At the HSE06 on r2SCAN geometries level, a Ga atom (bonded to 4 O; 3.20 Å from the defect) (the higher in coupling of 2 such) at an O vacancy holding one H (charge +1; as H on metal; the missing O was bonded to 3 Ga; nearest metals Ga at 1.8 Å, Ga at 1.8 Å, Ga at 3.3 Å, Ga at 3.4 Å and Ga at 3.4 Å) in amorphous phase of In-Ga-Zn-O with 1:3:2 cation stoichiometry (remark: such values missed their lab check; a learned potential made the glass; the sign means little, as η is near 1) shows a quadrupole coupling C_Q of ⁷¹Ga of -18.3 MHz.

According to RPBE on r2SCAN geometries, one impact of a neutral 35 eV Ar atom on bare Si0.5Ge0.5(100), with buckled dimers (p(2×2)) (incident along the normal, on a line that passes 0.80 Å from Ge at the top and 1.81 Å from Ge 1.5 Å below the top, slab at 0 K) (remark: not checked against measurements; not converged with the k-mesh; one trajectory, not a mean) has a lasting energy change (of the relaxed slab and whatever left it, at rest, over the untouched slab and the free projectile) of 3.23 eV.

According to LDA + Kubo-Greenwood on PBEsol geometries, Nb randomly substituted for Mo in Mo (Im3̄m, cubic) (6.0 per 100 lattice sites, atoms at rest, averaged over directions) (remark: the extrapolation to zero broadening is over 20% unsure) has a residual resistivity of 1.8 μΩ cm and a residual resistivity per defect concentration of 0.30 μΩ cm per % of sites.

At the DD-PBE0 level, H_i defect in amorphous Ga-Sn oxide, cation ratio Ga:Sn = 1:1 (remark: a learned potential made the glass; not checked against measurements; in r2SCAN it would probably ionise first at some sites) shows a standard deviation over sites of the lowest single-hop barrier (charge -1, H moves among the metals) of 0.64 eV.

At the B3LYP-D4/C-PCM with no outer waters level, the aqueous species NiF(H₂O)₅²⁺ (octahedral, doublet) shows a bond length from Ni to F of 1.763 Å, a shortest bond length from Ni to water of 1.896 Å and a longest bond length from Ni to water of 2.042 Å.

At the r²SCAN level, an O atom (bonded to 4 In; 3.39 Å from the defect) at an O vacancy holding two H (charge +2; as one H on metal and a hydroxyl; the missing O was bonded to 3 In and 1 Ga; nearest metals In at 2.1 Å, Ga at 2.2 Å, In at 2.2 Å, In at 2.5 Å and In at 3.4 Å) in amorphous In-Ga mixed oxide with a molar In-to-Ga ratio of 3:1 (remark: not checked against measurements; a learned potential made the glass; without the cell's charged background, about 0.2 eV higher per unit of positive charge; with the core hole its sign may differ) shows an initial-state O 1s binding-energy shift (relative to its element's mean in the defect-free film) of -0.05 eV and an initial-state O 1s binding-energy shift (relative to the same atom without the defect) of 0.10 eV.

According to r2SCAN with HSE06 band edges, Cu on the Ce site in cubic CeO₂ (remark: such peaks were too low in GaN; this method missed its lab check on levels) has an emission peak if radiative (electron capture at charge +2) of 1.37 eV.

At the binary-encounter-Bethe (BEB) theory on G0W0 levels//ωB97X-D3(BJ) level, gaseous IrCp(CO)(thf) (name: carbonyl(cyclopentadienyl)(tetrahydrofuran)iridium) (remark: not checked against measurements) shows an electron-impact ionization rate coefficient (Maxwellian electrons, kT = 2 eV) of 3.1e-15 m³/s, an electron-impact ionization rate coefficient (Maxwellian electrons, kT = 3 eV) of 1.5e-14 m³/s, an electron-impact ionization rate coefficient (Maxwellian electrons, kT = 5 eV) of 6.9e-14 m³/s and an electron-impact ionization rate coefficient (Maxwellian electrons, kT = 10 eV) of 2.9e-13 m³/s.

According to PBEsol on HSE06 geometries, S on N's site next to a vacancy of Ga in wurtzite GaN (P63mc) (charge +1, spin 3/2, about C3v symmetry, nucleus: Ga with 4 N at 1.93 to 1.94 Å, 1.94 Å from the atom with the most spin, mean of 3 alike) (remark: the ground state is unsure; the isotropic part lacks core polarization) has an isotropic ⁶⁹Ga hyperfine coupling a of -29.4 MHz and an axial ⁶⁹Ga hyperfine coupling b (A∥ = a + 2b) of 1.40 MHz.

At the HSE06 level, a complex of N on the O site and an In-site vacancy in bixbyite In₂O₃ (Ia3̄, cubic) (on the In site with 6 O neighbours at a mean 2.19 Å, net spin 1 μB at charge +1 and 2 μB at charge 0, in a metastable form at charge +1) (remark: one charge is never the lowest (negative U); the host also self-traps holes; from an extrapolated curve; such barriers missed their lab check, and real ones can be far lower) shows a classical capture barrier from the configuration-coordinate curves (hole capture at charge 0) of 0.06 eV and a Marcus capture barrier (hole capture at charge 0) of 0.03 eV.

According to rev-vdW-DF2//r2SCAN+rVV10, the reaction Pb(NH3)* + NH3(g) → Pb(NH3)2* at a top Pb atom (originally bonded to 7 F) on beta-PbF₂ (111) (1.35 nm² cell) (remark: not checked against measurements; a state may be metastable) has a reaction energy of the ligand's uptake of -0.26 eV.

According to r2SCAN on r2SCAN+rVV10 geometries, an Al atom (bonded to 3 C, and to N of the surface) of intact adsorbed AlEt3 on NH-terminated TiN(111) (1 ML of NH on the sites of the next N layer) (coverage 1.08 per nm²) (remark: an idealized termination; the hole is probably overscreened in this small cell) has a Bader charge of Al (with the core hole, counting its charge) of 2.31 e and an adsorbate's gain of Bader electrons with the core hole (which overstates the charge transfer) of 0.38.

According to r2SCAN ΔSCF on r2SCAN+rVV10 geometries, a C atom (in C9H21O3Ti; bonded to H, O and 2 C; one of 3 alike) of reacted Ti(OiPr)4 (split into C9H21O3Ti (on O and Zr) and C3H7O (on Zr)) on clean (1̄11) face of ZrO₂ in the monoclinic phase (coverage 0.56 per nm²) (remark: its lab check passed, but had no case like this; other products may be lower) has a core-level C 1s binding energy (from the vacuum level of the adsorbate-free surface, calibrated to one measured line) of 291.56 eV.

According to HISS, a complex of a Si-site vacancy and an interstitial H atom in beta-Si₃N₄ (P6₃/m, hexagonal) (net spin 0 μB at charge -1 and 1 μB at charge -2, in a metastable form at charge -2) (remark: a lower electronic state was found; one charge is never the lowest (negative U); one vibration describes it poorly; such barriers missed their lab check, and real ones can be far lower) has a classical capture barrier from the configuration-coordinate curves (hole capture at charge -2) of 0.00 eV and a Marcus capture barrier (hole capture at charge -2) of 0.00 eV.

According to a mean-field microkinetic model on rev-vdW-DF2 (worse than guessing on published processes), sequential thermal exposure of Ni/Si-terminated NiSi(010) (axes b < a < c) to Ni(CH₂CHCH₂)₂, then Si₂Cl₆, then H₂ for NiSi ALD (doses: 10 Pa for 2 s then 100 Pa for 10 s then 100 Pa for 10 s, with 5 s purges) (remark: this model missed its lab check; growth from the precursor alone may be false; the precursor already loosens a ligand as it lands; the model has no sink for the precursor's carbon, so any that stays limits growth; saturation is unsure, as dense layers rebuild the surface; unlimited, CVD-like growth from an endless supply of gas, off the film's composition, with solid C favoured; the precursor alone deposits more if its residues can form a compound) has a net Ni growth per cycle (200 °C) of 3.0 atoms/nm² and a net Si growth per cycle (200 °C) of 0.00 atoms/nm².

At the HSE06 ΔSCF level, an O atom (bonded to 2 Hf at 2.00 to 2.01 Å and 1 La at 2.32 Å; 4.9 Å from the defect's centre; 2.3 Å into the amorphous HfO2 from the SiO2/HfO2 interface nearest the channel's upper face) at an O vacancy with added H (charge +1; at the SiO2/HfO2 interface nearest the channel's upper face) in a stack of La-doped HfO₂/SiO₂/Si(001) (remark: atoms' shifts narrowly missed their lab check; one small model of the interface; includes a wider rearrangement of the stack; atoms move off their sites) shows a core-level O 1s binding-energy shift (relative to the same atom without the defect) of 0.09 eV.

At the HSE06 on r2SCAN geometries level, the nearest metal to an H on metal at an O vacancy holding two H (charge +2) in amorphous Ga-Zn mixed oxide with a molar Ga-to-Zn ratio of 5:1 (remark: such values missed their lab check; a learned potential made the glass) shows a size of the quadrupole coupling C_Q of ⁷¹Ga (mean over 8 sites where that is Ga) of 20.6 MHz, a size of the quadrupole coupling C_Q of ⁷¹Ga (lowest of 8 sites where that is Ga) of 13.9 MHz, a size of the quadrupole coupling C_Q of ⁷¹Ga (highest of 8 sites where that is Ga) of 34.5 MHz and a scatter (1σ) of the size of the quadrupole coupling C_Q of ⁷¹Ga (over 8 sites where that is Ga) of 7.4 MHz.

At the r2SCAN on r2SCAN+rVV10 geometries level, the reaction Si-O + HBr → Si-Br + H-O of one molecule with one Si-O bond in non-crystalline Hf₂Si₂O₅N₂ (at one 1.6 Å bond picked for a low transition state and for a low product, with the attacked Si bonded to 3 O and 1 N, and the leaving O to 1 Si and 1 Hf at an angle of 137° to the bond) (remark: barely checked against measurements; a learned potential made the glass; other bonds change too; probably about 0.2 eV too low, to judge by coupled cluster on molecules; the search is unsure in glasses with a metal; the highest of 2 saddles; includes the molecule's move from another atom, where it may react more easily; the attacked bond doesn't fully break) shows an activation barrier (from the molecule's lowest state beside the bond) of 0.42 eV.

According to r²SCAN, an interstitial Br atom in Cu (Fm3̄m, cubic) (most stable site, Br next to 6 Cu, host Cu displaced off the lattice sites) has a shortest Br-Cu distance of 2.19 Å and a distance of Br from the nearest ideal Cu site (a vacated one) of 1.13 Å.

At the r²SCAN level, (111) cleavage through a layer of substitutional Hf on Rh sites in Rh (Fm3̄m, cubic) (4.0 Hf per nm² or 1 per 4 primitive cells of the plane, neutral cell, cut between atomic planes 2.19 Å apart) (remark: r2SCAN probably overstates the clean faces' magnetism) shows a traction (at a rigid opening of 2.2 Å) of 5.49 GPa.

At the r2SCAN with HSE06 band edges level, Ru on the Zr site in Pb₂ZrTiO₆ (R3m, rhombohedral) (with the pure elements as reservoirs) (remark: not checked against measurements) shows a formation energy with Fermi level in mid gap of 7.94 eV and a most stable charge with Fermi level in mid gap of 0.00 e.

According to rev-vdW-DF2, dissociation of adsorbed CH₃C(CH₂)CH₃ into CH₃C(CH)CH₃* and H* on Al-terminated ZrAl₃(110) (D0₂₃ structure) (remark: not checked against measurements) has a reaction energy (each species adsorbed separately) of 0.06 eV.

According to PBEsol ΔSCF on r2SCAN+rVV10 geometries, a C atom (bonded to H, N and 2 C; one of 2 alike) of intact adsorbed SiH3(NiPr2) on clean Ge(100)-p(2×2) with buckled dimers (coverage 0.78 per nm²) (remark: not checked against measurements) has a core-level C 1s binding-energy shift (relative to C bonded to H, N and 2 C in gaseous SiH3(NiPr2)) of -0.42 eV.

According to rev-vdW-DF2, Al(hfac)I adsorbed on Al/Cu-terminated η2-CuAl(001) (axes b < c < a) (hfac: hexafluoroacetylacetonate) has a net Bader charge on the adsorbate of -1.30 e, a work function change on adsorption (one adsorbate per 1.48 nm²) of 0.66 eV and a highest harmonic wavenumber of the adsorbate of 3100 cm-1.

At the r²SCAN level, P on Te's site next to P on Te's site in zinc-blende CdTe (F-43m) (charge +2, C1 symmetry, further mode above the host's phonon bands: the highest of 3, largest on a Cd with 3 Te as neighbours) shows a harmonic wavenumber of 173 cm-1.

According to ωB97M-V//ωB97X-D3(BJ), the gas-phase formation of TaBr₄I and SiH₂BrI from TaBr₅ and SiH₂I₂ via ligand exchange (remark: not checked against measurements) has a reaction enthalpy at 298 K of 2.1 kJ/mol, a Gibbs energy of reaction at 100 °C and 1 bar of -3.0 kJ/mol, a Gibbs energy of reaction at 200 °C and 1 bar of -4.3 kJ/mol, a Gibbs energy of reaction at 300 °C and 1 bar of -5.6 kJ/mol and a Gibbs energy of reaction at 400 °C and 1 bar of -6.8 kJ/mol.

According to rev-vdW-DF2, the band of the Al-F stretch of F bonded to Al (the higher in wavenumber of 2 such; one mode per cell) on fluorinated α-Al2O3(1-102), with 8.2 terminal F and 8.2 bridging F per nm² (1.2 nm² cell) (remark: not checked against measurements) has an infrared intensity (per cell, field normal to the surface) of 550 km/mol.

According to HSE06, S on O's site next to Sn on Si's site in α-quartz SiO2 (P3221) (charge +1, spin 1/2, about C1 symmetry) has a net spin on all the O atoms of 0.16 electrons, a net spin on all the S atoms of 0.85 electrons, a net spin on all the Si atoms of 0.00 electrons and a net spin on all the Sn atoms of -0.01 electrons.

At the BEEF-vdW on rev-vdW-DF2 geometries level, an ordered monolayer of the carboxylic acid C12H24O3 (R-COOH → RCOO* + ½ H2, R = 11-hydroxyundecyl) on bare Co(0001) (5.44 molecules per nm², 2 per cell) (remark: this kind of calculation missed its lab check; such changes were mostly too negative) shows a change in work function on coating of -0.92 eV.

At the HSE06 level, N on O's site next to a vacancy of O in monoclinic HfO2 (P21/c) (on the O site with 3 Hf neighbours at a mean 2.08 Å and the O site with 3 Hf neighbours at a mean 2.08 Å, net spin 1 μB at charge +2 and 0 μB at charge +1, in a metastable form at charge +1) (remark: one charge is never the lowest (negative U); such barriers missed their lab check, and real ones can be far lower) shows a classical capture barrier from the configuration-coordinate curves (electron capture at charge +2) of 1.60 eV and a Marcus capture barrier (electron capture at charge +2) of 1.48 eV.

According to r2SCAN+rVV10//rev-vdW-DF2, SiHCl3 adsorbed on Si-terminated MnP-type RhSi(011) (axes b < a < c) precovered with 3.8 CH2CHCH2 per nm² (1.58 nm² cell) (remark: the same calculation in rev-vdW-DF2 missed its lab check on clean surfaces; the layer has a lower arrangement that the search missed) has an adsorption energy (negative if bound) of -0.49 eV.

At the transition-state theory on ωB97M(2)//ωB97M-V level, the gas-phase reaction Y(OMe)3 + NH3 → Y(NH2)(OMe)2 + MeOH (remark: not checked against measurements; the saddle lies below the separated products; the reactants first form a complex; the barrier from the reactants' complex may be much higher) shows a log10 of the rate per molecule in s⁻¹ under 100 Pa of the co-reactant (200 °C) of -1.2, a log10 of the rate per molecule in s⁻¹ under 100 Pa of the co-reactant (300 °C) of 0.3 and a log10 of the rate per molecule in s⁻¹ under 100 Pa of the co-reactant (400 °C) of 1.5.